Simulation summary

According to DFT-PBEsol, Li2CaMgBr6 [R3, #146] has a lowest optical phonon frequency at Γ (imaginary shown as negative) of 59.49 cm-1. At the DFT-PBEsol level, LaMnSiN [P4/nmm, #129] (magnetic ordering: ferromagnetic) shows a near-Fermi-level density of states (DOS, window half-width ≈ 0.4 eV) of 0.468 states/eV per atom, a spin polarization around the Fermi energy of 25.04 % and a maximum site-projected spin moment of 1.476 μ_B. According to DFT-HSE06, TaNb3Ru2Si4 [Cm, #8] has a near-Fermi-level density of states (DOS, window half-width ≈ 0.2 eV) of 0.453 states/eV per atom. At the DFT-r2SCAN level, Cs2RhF5 [P4/mmm, #123] shows a volumetric mass density of 4.416 g/cm^3, a mean nearest-neighbour distance of 2.267 Å, a lattice constant a of 6.567 Å, a lattice constant c of 4.043 Å and a mean radius of the first coordination shell around the fluorine site of 1.996 Å. According to BLYP, SrPt2GaAl [I-4m2, #119] (remark: doubtful: it includes the strain energy of another functional's geometry) has a formation energy from the elements of -1.01 eV per atom. According to PBEsol+DMFT, Co5Au [Cmmm, #65] has a largest local d moment surviving at long times in the paramagnet of 1.420 μ_B, a largest instantaneous d-shell magnetic moment of 1.795 μ_B and an effective mass enhancement of 3.406. At the DFT-PBEsol level, Cs2SnGeI6 [R3m, #160] (-2% uniaxial strain parallel to [11-20]) shows a lattice constant a of 8.448 Å, a lattice constant c of 41.96 Å, a volumetric mass density of 4.741 g/cm^3, a mean nearest-neighbour distance of 3.183 Å, a minimum first-shell distance around Sn of 3.021 Å and a distance from Sn to its farthest first-shell neighbor of 3.096 Å. According to DFT-PBEsol, Cd6SSe2Te3 [C2/m] has a volume per atom of 24.3 Å³ per atom. At the DFT-PBEsol level, Mn6FeGaO2 [Fm-3m] (on the lattice of Mn6FeGaN2) shows a near-Fermi-level density of states (DOS, window half-width ≈ 0.2 eV) of 0.821 states/eV per atom, a spin polarization around the Fermi energy of -2.56 % and a maximum site-projected spin moment of 2.388 μ_B. According to DFT-PBEsol, TaSn2 [P6422] has a transverse acoustic velocity vT in polycrystalline form of 2.562 km s⁻¹ and a Debye temperature from elastic constants of 311.2 K. At the PET-OMAD-S (machine-learned potential) level, Hf4CN3 [C2/c, #15] (remark: without LO-TO splitting) shows a highest Γ-point phonon frequency of 646 cm-1. At the BEEF-vdW level, Mn6ZnSn [P-6m2, #187] (using the Mn6ZnGe cell parameters) shows a net magnetization of 0.82 Bohr magnetons per atom. At the rVV10 level, β-krypton difluoride (at a pressure of 2 GPa) shows a volume per atom of 18.1 Å³ per atom. At the PET-OMat-S (machine-learned potential) level, La4Zr3ScBi2Sb2 [C2] shows a formation energy from the elements of -0.71 eV per atom. At the DFT-PBEsol level, TaPt2 [Immm, #71] shows a near-Fermi-level density of states (DOS, window half-width ≈ 0.2 eV) of 0.508 states/eV per atom and a Fermi-surface average of vF of 6.208 10⁵ m/s. According to DFT-r2SCAN, wolframite indium tantalate [P2/c, #13] (shear strain of +2.25% between the [100] and [010] directions) has an E_strained − E_unstrained of 1.459 meV per atom and a shear stress of 1.706 GPa.